Computed values

orthorhombic CuO2Sr by HSE -> volume 14 Å³/atom
cadmium mercury telluride Cd3HgTe4 (P-4m2) by PET-OMAD-S (machine-learned potential) -> bulk modulus 40 GPa
calcium metavanadate (C2/m), +1% uniaxial deformation along [001] by rev-vdW-DF2 -> energy relative to the unstrained cell 0.276 meV/atom, uniaxial stress, positive in tension 0.609 GPa
solid hydrogen peroxide (HO), biaxial ε∥ = +2.4%, (110) plane by DFT-LDA -> theoretical smallest direct gap 4.746 eV